Calculated properties

optB88-vdW gives ordered PbSe₀.₂Te₀.₈ in C2/m, #12 (remark: doubtful: it includes the strain energy of another functional's geometry) an enthalpy of formation of -0.5 eV per atom.

LDA gives Ta₄VN₅ in P6̄m2, #187 an enthalpy of formation of -1.5 eV per atom.

N12 gives CsNaCdO₂ in C2/m, #12 (remark: doubtful: it includes the strain energy of another functional's geometry) an enthalpy of formation of -1.1 eV per atom.

r2SCAN+rVV10 gives VFe₄Pd in F4̄3m, #216 (remark: doubtful) an enthalpy of formation of 0.0 eV per atom.

HSE predicts that Ba₂AuAs in Fm3̄m, #225 has an enthalpy of formation of -1.0 eV per atom.

PET-MAD-S 1.6 (machine-learned potential) gives NbW₂B₆ in R3̄m, #166 an enthalpy of formation of -0.3 eV per atom.

GGA-PBEsol predicts that Al₄S₄TeSe in Imm2, #44 has an enthalpy of formation of -0.9 eV per atom.

MACE-MPA-0 (machine-learned potential) predicts that ordered BaSi₀.₅Ge₀.₅ in Amm2, #38 has an enthalpy of formation of -0.5 eV per atom.

LDA gives MoZnB₄ in Immm, #71 (remark: doubtful: it includes the strain energy of another functional's geometry) an enthalpy of formation of 0.0 eV per atom.

rVV10 gives Ti₂GeAsTe₂ in P4̄m2, #115 an enthalpy of formation of -0.5 eV per atom.

OFR2 predicts that MgZnS2 in P-4m2 has an enthalpy of formation of -1.2 eV per atom.

r²SCAN gives Ca₃MgC₄N₈ in R3̄m, #166 an enthalpy of formation of -1.0 eV per atom.